interstitial H near the interface of Al2O3 on cation-terminated In0.5Ga0.5As(001), 7.3 Å into the In0.5Ga0.5As from interface 1, the upper cation-terminated (001) face of In0.5Ga0.5As against Al2O3, bonded to 1 As at charge +1, bonded to 1 Ga at charge -1 | HSE06 (remark: one site in one model; this method missed its lab check) | isotropic As-75 hyperfine coupling of the atom with the most spin (charge state 0): 413.4 MHz